DFT results

Task: estimate the the RPA on the rivals' mixture (on r2SCAN's orbitals) result for HfTiN2 (R-3m).
Answer: energy above the mixture of competing phases (RPA) 19 meV per atom

Task: estimate the the RPA on the rivals' mixture (on r2SCAN's orbitals) result for LaGa6 (C2/m).
Answer: energy above the mixture of competing phases (RPA) -28 meV per atom

Q: What does the RPA on the rivals' mixture (on r2SCAN's orbitals) give for ThCN (C2/m)?
A: The energy above the mixture of competing phases (RPA) is 16 meV per atom.

Task: estimate the the RPA on the rivals' mixture (on r2SCAN's orbitals) result for Pb2MgSe3 (P-3m1).
Answer: energy above the mixture of competing phases (RPA) 37 meV per atom